Calculated properties

- In2NSb (P-4m2), S substituting for N, 1 in 8: GGA-PBEsol substitution energy -1.7 eV
- Pt₂Al₃ (0001) (P3̄m1), 5.2 Å film: optB86b-vdW density of states within about 0.2 eV of the Fermi level 0.318 states/eV per atom
- Ni6GeSi (P4/mmm), Al substituting for Ni (next to 8 Ni and 4 Si), 16.7% Al: GGA-PBE density of states within about 0.4 eV of the Fermi level 0.650 states/eV per atom
- SiO₂ (010) (Cc), 13.2 Å film: PBE+D3(BJ) ionization potential 6.5 eV [lab value: SiO2 (amorphous): ionisation energy = 9.4 eV]
- ordered Hf₀.₅Ti₀.₅O₂ (I4̄m2): GGA-PBE volume 13 Å³ per atom
- ordered WSe₁.₂₅Te₀.₇₅ (P3m1), neutral tellurium interstitial (Teᵢ), 36-atom cell, from the pure elements: PBE+D3(BJ) (remark: doubtful: the cells may differ in a second way, such as a distortion that only some of them made, so their differences needn't come from the stated change) defect formation energy 2.7 eV
- delta-TiN (110), 7.5 Å film: GGA-PBEsol (remark: doubtful: it includes the strain energy of another functional's geometry) surface energy 3.0 J/m²
- CuAlSnO4 (Imma): MACE-MPA-0 (machine-learned potential) energy of formation -1.8 eV per atom